Calculated properties

compound; symmetry; case; theory; remark; added thermal resistivity at 300 K [m K/kW]
beta-Si3N4; P63/m; O on N's site, 2c (on the threefold axis) N site, charge -1, no free-carrier scattering, 1e20 defects/cm³, averaged over directions; PBEsol (partly with r2SCAN force constants) + T-matrix and Boltzmann transport; "the same calculation in r2SCAN missed its lab check on dopants that give free carriers; the defect's scattering is probably a little low; this method makes the pure crystal's conductivity far too high"; 4.7